compound & symmetry & functional & magnetization M [μB per atom] \\
\hline
tetragonal LuIn$_{8}$P$_{9}$S$_{36}$ & I$\bar{4}$ & r2SCAN+rVV10 & 0.00 \\